r²SCAN+rVV10 run on manganese palladium tin antimonide (Mn2Pd4SnSb) (R-3m), Co substituting for Mn, 1 in every 8 substituted finished: D(E) averaged from about 0.4 eV below to about 0.4 eV above EF = 0.406 states/eV per atom, spin polarisation near the Fermi level = -11.37 %, total magnetic moment per cell = 32.9 μ_B, largest on-site spin moment = 4.294 μ_B
DFT-PBEsol run on NiAuIn4 intermetallic (P4/mmm), (101) slab, 11.0 Å thick film finished: WF = 4.1 eV
DFT-HSE06 run on magnesium hafnium tin oxide (Mg2HfSnO6) (R3), neutral Sn vacancy, 40-site supercell finished: calculated width of the largest electronic gap close to EF = 2.743 eV, calculated HOMO-LUMO gap = 0.000 eV, total magnetic moment per cell = 4 μ_B, largest on-site spin moment = 0.768 μ_B
DFT-PBEsol run on lutetium iron germanide (LuFe4Ge2), slab model of the (100) surface, thickness of about 10 Å, with substitution of the outermost Ge by Sn finished: calculated electronic band gap = 0.0 eV